Computed values

PBEsol predicts that randomly distributed substitutional Pt on Rh sites in cubic Rh (space group Fm-3m) (N_defects/N_sites = 25.0/100) has a minimum Pt–Pt nearest-neighbor distance of 2.68 Å, a closest Pt···Rh contact of 2.65 Å and a minimum Rh–Rh nearest-neighbor distance of 2.62 Å.